r²SCAN+rVV10 predicts that ZrO2 in the polar orthorhombic Pca2_1 structure with N substituted on 1.56% and Cl on 1.56% of the anion sites (stress-free, Zr32O62NCl cell) has an ECN(Zr) of 6.7, an average bond length of Zr of 2.150 Å, an ECN(O) of 3.4, an average bond length of O of 2.149 Å, an ECN(N) of 3.8 and an average bond length of N of 2.108 Å.
r²SCAN+rVV10 gives monoclinic (P21/c) ZrO2 with C on 1.56% of the anion sites and compensating vacancies on 1.56% of the O sites (stress-free, Zr32CO62 cell) an ECN(Zr) of 6.6, an average bond length of Zr of 2.143 Å, an ECN(O) of 3.4, an average bond length of O of 2.143 Å, an ECN(C) of 3.9 and an average bond length of C of 2.159 Å.